First-principles data

We ran HSE06 (relaxed in HSE06) on hydrogen-occupied oxygen vacancy (one H) in a-In-Sn-Zn-O, metal atomic ratio In:Sn:Zn = 4:1:1 (Fermi level at the CB minimum, reservoirs ½O₂ and ½H₂) (remark: a learned potential made the glass; not checked against measurements; some of its traps are shallow in r2SCAN, and may ionise in a larger cell; at some sites another trap is over 1 eV lower) and found that its SD of E_form over sites (charge state -1) is 0.70 eV.
We ran DLPNO-CCSD(T)/CBS//B3LYP-D4 plus ωB97M-V/SMD solvation on the aqueous reaction with reactants HCl and Cd(OH)(SeH)(H₂O)₂ and products CdCl(OH)(H₂O)₂ and SeH₂ (un-ionized molecules at 1 M in pure water, without explicit solvation) (remark: checked against only a few measurements) and found that its free-energy change ΔG from reactants to products at 25 °C is -26.8 kJ/mol.
We ran HSE06 on r2SCAN geometries on an O atom (neighbours Ga at 1.87 Å (which has 4 O), Ga at 1.90 Å (5 O), Ga at 1.92 Å (4 O); 2.57 Å from the defect) at interstitial H (charge -1; as H on metal; nearest metals Ga at 1.7 Å, Zn at 1.7 Å, Ga at 3.0 Å, Ga at 3.1 Å and Ga at 3.2 Å) in amorphous gallium zinc oxide with an atomic Ga:Zn ratio of 5:1 (remark: such values missed their lab check; a learned potential made the glass; usually not the lowest form at this charge; includes a lasting rearrangement of the glass) and found that its ¹⁷O C_Q is 4.16 MHz and its asymmetry parameter of the nuclear quadrupole interaction is 0.55.
We ran HISS + transition-state theory with r2SCAN prefactors on interstitial H in amorphous In-W oxide (In:W = 5:1) (165-atom sample no. 4) (remark: a learned potential made the glass; the activation energy is too high, to judge by measurements on In-Ga-Zn oxides) and found that its log10 D (cm²/s) at 100 °C, q = +1 is -21.5, its log10 D (cm²/s) at 200 °C, q = +1 is -17.2, its log10 D (cm²/s) at 300 °C, q = +1 is -14.4 and its log10 D (cm²/s) at 400 °C, q = +1 is -12.5.
When an O atom (bonded to 3 In; 2.64 Å from the defect) at interstitial H (charge -1; as a hydroxyl; nearest metals In at 2.6 Å, In at 2.7 Å, In at 2.8 Å, In at 3.5 Å and In at 3.6 Å) in amorphous In₂O₃ is calculated with LAK on r2SCAN geometries (remark: such values missed their lab check; a learned potential made the glass; the structure isn't a minimum in HSE06; it may ionize in a larger cell; metals trap two of the electrons, and in HSE06 such forms are almost never as stable as charge +1; includes a lasting rearrangement of the glass), the ¹⁷O C_Q is 3.97 MHz.
We ran r2SCAN on r2SCAN+rVV10 geometries on the reaction Si-O + NH3 → Si-NH2 + H-O of one molecule with one Si-O bond in amorphous Y2Si2O7 (at one 1.64 Å bond picked as typical, with the attacked Si bonded to 4 O, and the leaving O to 2 Si and 1 Y at angles of 101° and 121° to the bond) (remark: the same calculation in r2SCAN+rVV10 missed its lab check on reaction energies; a learned potential made the glass; other bonds change too; the search is unsure in glasses with a metal; includes a lasting rearrangement of the glass) and found that its ΔEr with respect to the isolated gas molecule and the empty glass host (exothermic if < 0) is 1.77 eV.
We ran r2SCAN on Bi migration by the vacancy mechanism in IrO2 (space group P42/mnm) (on Ir's site, paired with a vacancy of Ir) (remark: not checked against measurements; activation energies built on it missed their lab check) and found that its diffusion barrier along [001] is 5.09 eV, its upper-bound activation energy for migration in three dimensions is 5.18 eV and its highest transition-state energy among the impurity hops, referenced to the ground-state impurity–vacancy complex is 3.14 eV.
When O-precovered Ru(10-15) (8.9 O per nm²) with adsorbed O₃ (supercell area of 1.35 nm²) is calculated with RPBE//rev-vdW-DF2 (remark: the same calculation in rev-vdW-DF2 missed its lab check on clean surfaces; an adsorbed state may be short-lived; it may split as it lands; the search may have missed a lower arrangement of the layer), the energy of adsorption (negative = exothermic) is -1.67 eV and the change in adsorption energy relative to the clean surface (positive = weaker binding) is 1.66 eV.
We ran RPBE on trivalent Si center back-bonded to two Si atoms and one O atom near the Si(001)/SiO₂ interface (1.2 Å into the Si from interface 1, total charge 0, reaction: Si-H + HCl → Si-Cl + H2) (remark: one path at one site in one model; not checked against measurements) and found that its reverse barrier is 2.31 eV.
When a Ga atom (bonded to 4 O; to 5 O without the defect; 2.50 Å from the defect) at interstitial H (charge -1; as a hydroxyl; nearest metals Ga at 2.5 Å, Ga at 2.5 Å, Ga at 2.7 Å, Ga at 2.9 Å and Zn at 2.9 Å) in amorphous In-Ga-Zn oxide (In:Ga:Zn = 1:4:1) is calculated with r2SCAN (remark: such values missed their lab check; a learned potential made the glass; metals trap two of the electrons, and in HSE06 such forms are almost never as stable as charge +1; includes a lasting rearrangement of the glass), the quadrupole interaction constant C_Q of the ⁷¹Ga nucleus is -21.5 MHz and the asymmetry parameter of the nuclear quadrupole interaction is 0.59.
We ran HSE06 on a Pb-for-Mg substitution in normal spinel MgAl₂O₄ (remark: a further charge may be stable) and found that its q_max (stable charge states) is 2 e and its lowest stable net charge is 0.00 e.
We ran PW6B95-D3(BJ)//ωB97X-D3(BJ) on the gas-phase protolysis Ti(NH2)CpCl2 + NH3 → Ti(NH2)2CpCl + HCl (remark: the same calculation in ωB97M-V missed its lab check on activation energies) and found that its ΔHTS (298 K, singlet, step 1 of 2, vs. separated reactants) is 58.0 kJ/mol.
When the removal of one surface atom as GeF2(g) on Ge(100)-(2×1):H (one H on each dimer atom) with 3.1 H per nm² replaced by F (1.28 nm² supercell) is calculated with HSE06//r2SCAN+rVV10 (remark: not checked against measurements; an upper bound), the lowest removal energy found among the sites, with any ligands supplied by the surface is 3.61 eV.
We ran PBEsol on the band of the W-F stretch of F bonded to W (mixed with the bend of OH bonded to two Zn; the lower in wavenumber of 2 such; 2 modes per cell) at the reacting site after the step O-H* + WF6 → O-WF5* + HF on a-InGaZnO₄ with 6.9 surface OH sites per nm² (1.2 nm² surface cell) (remark: not checked against measurements; one small patch, and a learned potential made the glass; the product may have lower forms) and found that its infrared intensity per cell for polarization perpendicular to the surface is 41 km/mol.
We ran r2SCAN+rVV10 on SiHMe3 adsorbed on Si(111), with one Cl on each top Si atom (intact molecule, surface coverage 0.87 nm^-2) and found that its shortest non-bonded adsorbate H to surface Cl distance is 2.93 Å.
We ran PBEsol on germanium at the coincidence-lattice interface of ruthenium (0001) with the titanium-terminated (111) face of TiN (A = 1.01 nm² per solute, coincidence lattice of 16:13 surface meshes, azimuthal rotation 13.9°, TiN strained by 0.3% and 0.3%) (remark: the same calculation in r2SCAN missed its lab check; an idealized interface, with no sites tried inside the TiN; the conductor would break within itself first) and found that its effect of solute on work of separation, per solute atom, Rice-Wang (positive = cohesion-enhancing, negative = embrittling), TiN-side fracture surface carrying the solute is -0.29 eV.
We ran ωB97M-V/C-PCM//B3LYP-D4 on Al-P bond breaking by H₃PO₄(aq) in AlP modeled as an Al(OH)₂(H₂O)-PH₂ cluster (with 3 extra explicit water molecules and 1 M etchant, route where the new group first attaches to the metal) (remark: this method missed its lab check; the change with temperature is unreliable; the metal has fewer neighbors than in many solids, so may react far more easily than its film; the metal may hold too few waters; ωB97M-V's barriers on metals are below measured ones) and found that its log10 of the reaction rate per bond in 1/s from the Eyring equation at 80 °C with 1 M etchant is 7.9 and its log10 of the reaction rate per bond in 1/s from the Eyring equation at 160 °C with 1 M etchant is 8.8.
When an N atom (bonded to 2 C and Hf; N-C 1.45 Å, N-Hf 2.04 Å) of intact adsorbed Hf(NEtMe)4 on adsorbate-free Cu(111) (coverage 0.67 × 10¹⁴ cm⁻²) is calculated with PBEsol ΔSCF on r2SCAN+rVV10 geometries (remark: not checked against measurements), the core-level N 1s binding-energy shift (relative to N bonded to 2 C and Hf in gaseous Hf(NEtMe)4, after adding the adsorbate-free surface's work function) is 0.02 eV.
When a single W adatom on two layers of pseudomorphic Ag on Pt(111) is calculated with PBEsol (remark: the added element's arrangement is assumed), the shortest adatom–Ag bond length at the global-minimum site is 2.68 Å, the vertical distance above the outermost atom of the clean surface, at the minimum-energy site is 2.07 Å, the Bader charge at the lowest-energy site is 0.34 e and the adatom local spin magnetic moment, magnitude, by Hirshfeld analysis at the energetically most favourable site is 3.89 μ_B.
We ran HSE06 on Rh on Ti's site in rutile TiO2 (space group P42/mnm) (charge +1, spin 1, about Cs symmetry, nucleus: O with 3 Ti at 1.93 to 1.97 Å, 4.02 Å from the atom with the most spin, mean of 4 alike) and found that its Fermi contact hyperfine coupling a_iso of ¹⁷O is -0.80 MHz, its anisotropic ¹⁷O hyperfine coupling constant b (A∥ = a + 2b) is -0.89 MHz, its ¹⁷O quadrupolar coupling constant CQ is 1.71 MHz, its nuclear quadrupole coupling asymmetry η is 0.88, its atomic spin population (Voronoi partitioning) is 0.009 electrons and its site-projected net spin of p character (PAW sphere) is 0.008 electrons.
We ran RPBE on PdSi (space group Pnma) (MnP-type structure, axes b < a < c, in tension along [010], other stresses relaxed) (remark: past the first instability in r2SCAN) and found that its tensile Cauchy stress σ at a strain of 15% is 11.0 GPa, its tensile Cauchy stress σ at a strain of 17.5% is 11.9 GPa, its tensile Cauchy stress σ at a strain of 20% is 12.2 GPa, its tensile Cauchy stress σ at a strain of 21.2% is 12.1 GPa and its tensile Cauchy stress σ at a strain of 22.5% is 11.6 GPa.
We ran r2SCAN on HSE06 geometries on Si on Al's site next to Y on Al's site in wurtzite AlN (space group P63mc) (charge 0, spin 1/2, about C1 symmetry, nucleus: Y with 5 N at 2.15 to 2.92 Å, part of the defect, 2.96 Å from the atom with the most spin) and found that its atomic spin population (Voronoi partitioning) is 0.181 electrons.
We ran RPBE//r2SCAN+rVV10 on the etch step (*N)2(*NH)SiH + HF(g) + H2O(g) → (*N)(*NH)SiHF + *NH + H2O(g) (HF breaking the Si-N back bond (to *N), with H2O as the proton's relay) on β-Si₃N₄(0001) with 6.0 Si-H and 6.0 NH per nm² (cell area 1.50 nm²) (remark: r2SCAN+rVV10 missed its lab check on barriers) and found that its activation energy Ea with respect to the adsorbed reactant state is 0.93 eV, its relative TS energy (separated reactants = 0) is 0.61 eV and its reverse activation energy relative to the adsorbed products is 0.10 eV.
When a ferroelectric Pca2_1 ZrO₂(001) film sandwiched between Mo(110) electrodes under short-circuit conditions (8 cation planes thick, bcc Mo strained to fit the film, abrupt single-domain model, polarization counted from cubic fluorite, with 1 O removed for each outermost cation at its top interface, polarized away from the top interface) is calculated with LDA on r2SCAN+rVV10 geometries (remark: not checked against measurements; an energy is sensitive to the k-mesh; includes any change in the interface's reconstruction), the uncorrected ΔE_red (stoichiometric → reduced interface, vs. O₂ at 0 K) is 4.77 eV per O removed.
We ran r2SCAN on an O atom (bonded to 2 Ga and 1 Zn at 1.82 to 1.95 Å) in amorphous In-Ga-Zn-O (In:Ga:Zn = 2:1:3) (pristine structure from quench run 4) (remark: such values missed their lab check; a learned potential made the glass) and found that its ¹⁷O C_Q is -5.13 MHz and its asymmetry parameter of the nuclear quadrupole interaction is 0.73.
When a free-standing 1.17 nm thick (001) film of TaAs (space group I41md) (8 atomic layers, unlike faces with the top one Ta-terminated, with 8.4 N atoms/nm² adsorbed in an ordered layer on the top face, 300 K, current along the less conductive in-plane <100> axis) is calculated with PBEsol on rescaled r2SCAN geometries (remark: not checked against measurements), the ballistic conductance divided by width (Gb/W) is 5.15 G₀/nm, the G_ballistic/A is 0.343 ×10¹⁵ S/m², the ballistic conductance per unit area relative to bulk is 8.45 and the conductivity normalised by its bulk value at the same constant τ is 5.77.
When In_Hf near the a-HfO₂/a-InGa₃Zn₂O₈ interface (site in the amorphous HfO₂ film, 1.8 Å off interface 1, CN = 6 (O)) is calculated with TASK (remark: one site in one model; one charge is only metastable; the same calculation in HSE06 missed its lab check), the ε(0/-1) − E_VBM, a-InGa₃Zn₂O₈ is 0.19 eV.
We ran r2SCAN on an O atom (bonded to 4 Zn; 3.41 Å from the defect) at an O vacancy with one H 2.1 Å away (charge -1; as H on metal; the missing O was bonded to 1 Ga and 2 Zn; the metals nearest to the vacant site are Ga at 1.5 Å, Zn at 1.6 Å, Zn at 1.9 Å, Ga at 3.3 Å and Zn at 3.4 Å) in amorphous In-Ga-Zn oxide (In:Ga:Zn = 1:1:4) (remark: such values missed their lab check; a learned potential made the glass; it may ionize in a larger cell; metals trap two of the electrons, and in HSE06 such forms are almost never as stable as charge +1) and found that its ¹⁷O C_Q is 1.50 MHz and its asymmetry parameter of the nuclear quadrupole interaction is 0.79.
We ran harmonic transition-state theory on rev-vdW-DF2 on the reaction Zr(CH3CH(CH2)CH3)I3* + H* → ZrI3* + CH3CH(CH3)CH3* on Al-terminated D023-ZrAl3(110) (remark: this method missed its lab check on barriers) and found that its log10 of the site-normalized forward rate constant in s⁻¹ at unit coverages, 200 °C is 5.7, its log10 of the site-normalized forward rate constant in s⁻¹ at unit coverages, 300 °C is 7.0, its log10 of the site-normalized forward rate constant in s⁻¹ at unit coverages, 400 °C is 8.0 and its log10 kb (s⁻¹ per site, unit coverages) at 300 °C is 5.8.
When inward hopping of Si atoms at the stepped (321) facet of Mo (1.8 Si·nm⁻², most stable surface site → most stable 2.15–4.3 Å subsurface site) is calculated with rev-vdW-DF2 (remark: not checked against measurements; a whole plane shifted sideways, so it may depend on the slab's size; a lower route may have been missed; the saddle leads to a state with a displaced host atom), the overall classical barrier height (ZPE excluded) is 6.85 eV, the change in the energy barrier on including zero-point energy is 0.02 eV and the prefactor of the rate constant at 300 °C is 1.9e+12 s⁻¹.
When [Cu(NH₃)(H₂O)₅]³⁺ in aqueous solution (spin-1 octahedral complex) is calculated with B3LYP-D4/C-PCM with no outer waters, the highest harmonic vibrational frequency is 3784 cm^-1.
When a N-for-O substitution in monoclinic ZrO₂ (space group P2₁/c) (3-coordinate O site, mean O–Zr bond length 2.09 Å, spin-only moments 1 μB (charge 0) and 0 μB (charge -1), charge -1 in a higher-lying local minimum) is calculated with r2SCAN (remark: one charge is never the lowest (negative U); the host also self-traps holes; such energies were too low in their lab check), the Eem^vert (h⁺ capture, initial q = -1) is 0.33 eV and the vertical optical ionization energy, hole to the valence band, initial charge state 0 is 2.39 eV.